HSE06-D3//r²SCAN+rVV10 predicts that SiH3(NMe2) adsorbed on a free monolayer of MoS2 (molecular adsorbate, areal density 0.72 nm⁻²) (remark: not checked against measurements) has an adsorbate binding energy Eb (more negative = stronger binding) of -0.64 eV.

r²SCAN ΔSCF on r²SCAN+rVV10 geometries gives an O atom (bonded to H and C, and to Ta of the surface; donating an H bond to O) of intact adsorbed acetylacetone (enol) on bare cubic TaN(100), distorted (coverage 0.65 per nm²) (remark: not checked against measurements; the thin slab distorts; the surface is metastable, as it has a lower form; the slab is probably too thin, so it may be 0.4 eV off; at best metastable, as a reacted form is lower) a core-level O 1s binding-energy shift (relative to O bonded to H and C in gaseous Hacac, after adding the adsorbate-free surface's work function) of -2.26 eV, an initial-state part of the O 1s shift (relative to O bonded to H and C in gaseous Hacac, after adding the adsorbate-free surface's work function) of 0.21 eV and a final-state (screening) part of the O 1s shift (relative to O bonded to H and C in gaseous Hacac, after adding the adsorbate-free surface's work function) of -2.47 eV.

r²SCAN+rVV10 gives a surface Si atom (bonded to 3 Si, and to Cl of the adsorbate; 0.3 Å below the adsorbate-free surface's top heavy atom; one of 3 alike) beside reacted InCl3 (split into In (on Si) and 3 × Cl (on Si)) on unpassivated silicon (100) in the p(2×2) tilted-dimer structure (0.85 nm⁻² coverage) (remark: other products may be lower) a d_min(Si–Si) of 2.35 Å, a maximum bond distance r_max(Si–Si) of 2.42 Å and a bond length between surface Si and adsorbate Cl of 2.09 Å.

harmonic transition-state theory on r²SCAN+rVV10//rev-vdW-DF2 predicts that the elementary step TiF₄* + AlH₂* → AlH₂F* + TiF₃* on the Al-terminated (110) surface of γ-TiAl (remark: the same calculation in rev-vdW-DF2 missed its lab check on barriers; a bond is so stretched that an adsorbate may be little more than its pieces; the energy of spin polarization is rev-vdW-DF2's; the slab's lower magnetic state isn't used) has a log10(k_rev/s⁻¹) at 300 °C, per site at unit coverages of 10.5.

harmonic transition-state theory on RPBE//rev-vdW-DF2 predicts that the reaction Mo((CH3)3CN)2(N(CH3)2)2* → Mo((CH3)3CN)2(CH3NCH2)(N(CH3)2)* + H* on Si-terminated Mo3Si(110) (remark: the reactant is unbound in this method, so this means little) has a decadic logarithm of the forward rate coefficient in s⁻¹ at 200 °C of 5.5, a decadic logarithm of the forward rate coefficient in s⁻¹ at 300 °C of 6.8 and a decadic logarithm of the forward rate coefficient in s⁻¹ at 400 °C of 7.8.

ωB97M-V/SMD//B3LYP-D4 gives the second transition state in the aqueous cleavage of the Si-O bond of Si(OH)3-OH by H2O2 (keeping its O-O bond) (3 further explicit waters, etchant at 1 mol/L, associative path; at this point: H transfer) a Wiberg bond index of the Si–O bond to the leaving group of 0.70, an IAO atomic charge at the Si centre of 1.88 e and an IAO partial charge of the leaving oxygen atom of -0.92 e.

HSE06 + one-dimensional multiphonon theory gives a C dopant on an O site in monoclinic HfO₂ (P2₁/c) (3-coordinate O site, mean O–Hf bond length 2.08 Å, spin-only moments 1 μB (charge +3) and 0 μB (charge +2)) (remark: it has rearranged away from the named sites; one charge is never the lowest (negative U); the spin is unsure; other routes probably dominate; such values missed their lab check badly, and real capture can be far faster) an electron trapping cross-section at 300 K, direct multiphonon mechanism, trap charge +3 before capture of 9.1e-20 cm², an electron trapping cross-section at 150 K, direct multiphonon mechanism, trap charge +3 before capture of 2.5e-20 cm², an electron trapping cross-section at 450 K, direct multiphonon mechanism, trap charge +3 before capture of 5.2e-19 cm², a Cn (300 K, direct multiphonon capture, defect charge q = +3 before capture) of 8.6e-13 cm³/s and a thermal activation energy of σn near 300 K, electron capture at q = +3 of 0.09 eV.

r²SCAN ΔSCF predicts that a Ga atom (neighbours O at 1.87, 1.90, 1.91, 1.96 and 1.99 Å; nearest metal Ga at 2.88 Å) in amorphous form of Ga₂O₃ (quenched, defect-free, sample ID 2) (remark: not checked against measurements; a learned potential made the glass) has an EB(Ga 2p) − ⟨EB(Ga 2p, defect-free film)⟩ of -0.07 eV.

ωB97X-D3(BJ) gives gaseous Si(nPr)Cl3⁻ (doublet, anion of: trichloro(propyl)silane) a q_Hirshfeld(Si) of 0.17 e, a Hirshfeld charge on the propyl ligand of -0.22 e, a least positive Hirshfeld charge at a single Cl center of -0.35 e, a highest net charge on an individual chlorine atom from Hirshfeld population analysis of -0.24 e, a Hirshfeld spin population on the Si atom of 0.55 and a Hirshfeld spin population on the propyl ligand of 0.05.

r²SCAN with a full core hole predicts that an O atom (neighbours Zn at 1.85 Å (which has 3 O), Ga at 1.90 Å (4 O), In at 2.12 Å (3 O); 2.68 Å from the defect) at an O vacancy (charge 0; the missing O was bonded to 2 In and 1 Zn; nearest metals In at 2.1 Å, In at 2.2 Å, Zn at 2.5 Å, Zn at 2.8 Å and Zn at 3.6 Å) in low-density amorphous InGaZnO₄ (4.75 g/cm³) (broadened by 1 eV, energy scale aligned to the experimental peak of ZnO) (remark: not checked against measurements; a learned potential made the glass) has an O K-edge XAS peak cross-section (1st of 4 peaks) of 1.15 Mb, a X-ray absorption cross-section σ at the 2nd of 4 O K-edge peaks of 0.63 Mb, a maximum cross-section of the 3rd of 4 peaks in the O K-edge absorption spectrum of 0.42 Mb and an O K-edge XAS peak cross-section (peak 4 of 4) of 0.43 Mb.

r²SCAN+rVV10 predicts that P42/nmc-phase Hf₀.₅Zr₀.₅O₂ (tetragonal) (epitaxially strained to the (001) plane of the polar phase at -1% biaxial strain, in its own lowest-energy orientation, single Hf₁₆Zr₁₆O₆₄ SQS) (remark: this method missed its lab check) has a ΔE relative to the polar Pca2_1 film of 54.1 meV per formula unit.

rev-vdW-DF2 with spin-orbit coupling predicts that an antiparallel PtS₂ homobilayer with the stacking sequence AbC AcB (out-of-plane pressure of 4 GPa, stacking labeled bottom to top, anions in uppercase) (remark: not checked against measurements) has a theoretical bandgap energy of 0.85 eV.

r²SCAN+rVV10//rev-vdW-DF2 predicts that the dissociation step *Si₂ → 2 *Si on the (110) facet of NiAl terminated by both Al and Ni (remark: the same calculation in rev-vdW-DF2 missed its lab check; the saddle has no imaginary mode on a rigid slab) has an activation energy from the adsorbed reactant of 0.38 eV.

HSE06 + one-dimensional multiphonon theory predicts that an Ir interstitial defect in hexagonal GaN (M_tot = 1 μ_B at q = +2, M_tot = 0 μ_B at q = +1) (remark: one charge is never the lowest (negative U); other routes probably dominate; such values missed their lab check badly, and real capture can be far faster) has an electron trapping cross-section at 300 K, direct multiphonon mechanism, trap charge +2 before capture of 1.7e-23 cm², an electron trapping cross-section at 150 K, direct multiphonon mechanism, trap charge +2 before capture of 2.1e-24 cm², an electron trapping cross-section at 450 K, direct multiphonon mechanism, trap charge +2 before capture of 2.1e-22 cm², a Cn (300 K, direct multiphonon capture, defect charge q = +2 before capture) of 4.4e-16 cm³/s and a thermal activation energy of σn near 300 K, electron capture at q = +2 of 0.13 eV.

r²SCAN predicts that Ni3Sn-type Al₃La (P6₃/mmc) (DFT-r2SCAN optimised crystal structure) has a specific Sharvin conductance, (0001) plane of 0.466 ×10¹⁵ S/m², a specific Sharvin conductance, (101̄0) plane of 0.224 ×10¹⁵ S/m², a specific Sharvin conductance, (112̄0) plane of 0.226 ×10¹⁵ S/m² and a specific Sharvin conductance, (101̄1) plane of 0.395 ×10¹⁵ S/m².

ωB97X-D3(BJ) gives gaseous MoCl5(AsH3)⁺ (triplet, in loosely held pieces, cation of: (arsine)pentachloromolybdenum) a ZPE correction of 0.910 eV.